Computed values

Formula & Space group & Case & Method & Remark & Result \\
\hline
PbBiVO5 & P-1 & under 5 GPa & DFT (PBEsol) & - & lowest optical phonon at the zone centre (negative if imaginary) 47.60 cm⁻¹; mean electronic relative permittivity 5.969; long-wavelength refractive index (mean over directions) 2.443 \\
ScV5 & Cmmm & keeping the ScMo5 lattice & DFT (PBEsol) & - & lowest optical phonon at the zone centre (negative if imaginary) 69.41 cm⁻¹ \\
Sr2FeAuO6 & R-3 & - & DFT (PBEsol) & not the ground state & lowest optical phonon at the zone centre (negative if imaginary) 30.76 cm⁻¹ \\
NiTe & R-3m & +2% uniaxial strain along [1-100] & DFT-LDA & - & lowest optical phonon at the zone centre (negative if imaginary) 83.30 cm⁻¹ \\